Calculated properties

## Mn–Cd pair (neutral atoms, isolated), best candidate found for the electronic ground state
scalar-relativistic r2SCAN results
energy of the next electron configuration found above the lowest (0.3 Å apart): 0.84 eV
energy of the next electron configuration found above the lowest (0.5 Å apart): 0.45 eV
energy of the next electron configuration found above the lowest (0.6 Å apart): 0.41 eV
energy of the next electron configuration found above the lowest (0.7 Å apart): 0.20 eV
energy of the next electron configuration found above the lowest (0.8 Å apart): 0.10 eV
energy of the next electron configuration found above the lowest (0.9 Å apart): 0.28 eV

## Co–Tc pair (neutral atoms, isolated), best candidate found for the electronic ground state
scalar-relativistic r2SCAN results
energy of the next electron configuration found above the lowest (0.35 Å apart): 0.13 eV
energy of the next electron configuration found above the lowest (0.4 Å apart): 0.25 eV
energy of the next electron configuration found above the lowest (0.45 Å apart): 0.30 eV
energy of the next electron configuration found above the lowest (0.5 Å apart): 0.24 eV
energy of the next electron configuration found above the lowest (0.6 Å apart): 0.04 eV
energy of the next electron configuration found above the lowest (0.7 Å apart): 0.84 eV

## an isolated pair of neutral Ne and Ir atoms, lowest electronic state found
scalar-relativistic r2SCAN results
energy of the next electron configuration found above the lowest (1.8 Å apart): 0.13 eV
energy of the next electron configuration found above the lowest (2 Å apart): 0.08 eV
energy of the next electron configuration found above the lowest (2.2 Å apart): 0.07 eV
energy of the next electron configuration found above the lowest (2.4 Å apart): 0.05 eV
energy of the next electron configuration found above the lowest (2.6 Å apart): 0.03 eV
energy of the next electron configuration found above the lowest (2.8 Å apart): 0.02 eV

## an isolated pair of neutral Be and O atoms, lowest electronic state found
scalar-relativistic r2SCAN results
energy of the next electron configuration found above the lowest (0.07 Å apart): 0.97 eV
energy of the next electron configuration found above the lowest (0.1 Å apart): 0.40 eV
energy of the next electron configuration found above the lowest (0.15 Å apart): 0.06 eV
energy of the next electron configuration found above the lowest (0.6 Å apart): 0.10 eV
energy of the next electron configuration found above the lowest (0.7 Å apart): 0.41 eV

## Cr–I pair (neutral atoms, isolated), best candidate found for the electronic ground state
scalar-relativistic r2SCAN results
energy of the next electron configuration found above the lowest (1.4 Å apart): 0.86 eV
energy of the next electron configuration found above the lowest (1.5 Å apart): 0.70 eV
energy of the next electron configuration found above the lowest (1.6 Å apart): 0.82 eV

## an isolated pair of neutral Ba and W atoms, lowest electronic state found
scalar-relativistic r2SCAN results
energy of the next electron configuration found above the lowest (0.4 Å apart): 0.26 eV
energy of the next electron configuration found above the lowest (0.6 Å apart): 0.93 eV
energy of the next electron configuration found above the lowest (0.7 Å apart): 0.04 eV
energy of the next electron configuration found above the lowest (1.2 Å apart): 0.34 eV
energy of the next electron configuration found above the lowest (1.3 Å apart): 0.69 eV
energy of the next electron configuration found above the lowest (1.4 Å apart): 0.02 eV

## Rb–Ru pair (neutral atoms, isolated), best candidate found for the electronic ground state
scalar-relativistic r2SCAN results
energy of the next electron configuration found above the lowest (0.35 Å apart): 0.36 eV
energy of the next electron configuration found above the lowest (1.1 Å apart): 0.26 eV
energy of the next electron configuration found above the lowest (1.2 Å apart): 0.97 eV
energy of the next electron configuration found above the lowest (1.3 Å apart): 0.72 eV
energy of the next electron configuration found above the lowest (1.4 Å apart): 0.07 eV
energy of the next electron configuration found above the lowest (1.5 Å apart): 0.38 eV

## Mn–Cs pair (neutral atoms, isolated), best candidate found for the electronic ground state
scalar-relativistic r2SCAN results
energy of the next electron configuration found above the lowest (2 Å apart): 0.35 eV
energy of the next electron configuration found above the lowest (2.2 Å apart): 0.54 eV
energy of the next electron configuration found above the lowest (2.4 Å apart): 0.43 eV
energy of the next electron configuration found above the lowest (2.6 Å apart): 0.35 eV
energy of the next electron configuration found above the lowest (2.8 Å apart): 0.31 eV
energy of the next electron configuration found above the lowest (3 Å apart): 0.24 eV

## Cr–Xe pair (neutral atoms, isolated), best candidate found for the electronic ground state
scalar-relativistic r2SCAN results
energy of the next electron configuration found above the lowest (1.3 Å apart): 0.20 eV
energy of the next electron configuration found above the lowest (1.8 Å apart): 0.26 eV
energy of the next electron configuration found above the lowest (2 Å apart): 0.27 eV
energy of the next electron configuration found above the lowest (2.2 Å apart): 0.58 eV
energy of the next electron configuration found above the lowest (2.4 Å apart): 0.79 eV

## an isolated pair of neutral V and Nb atoms, lowest electronic state found
scalar-relativistic r2SCAN results
energy of the next electron configuration found above the lowest (1.3 Å apart): 1 eV
energy of the next electron configuration found above the lowest (1.4 Å apart): 0.36 eV
energy of the next electron configuration found above the lowest (1.5 Å apart): 0.17 eV
energy of the next electron configuration found above the lowest (1.6 Å apart): 0.11 eV
energy of the next electron configuration found above the lowest (1.8 Å apart): 0.04 eV

## In–Cs pair (neutral atoms, isolated), best candidate found for the electronic ground state
scalar-relativistic r2SCAN results
energy of the next electron configuration found above the lowest (2.6 Å apart): 0.88 eV
energy of the next electron configuration found above the lowest (2.8 Å apart): 0.56 eV
energy of the next electron configuration found above the lowest (3 Å apart): 0.28 eV

## Be–Ca pair (neutral atoms, isolated), best candidate found for the electronic ground state
scalar-relativistic r2SCAN results
energy of the next electron configuration found above the lowest (2.8 Å apart): 0.17 eV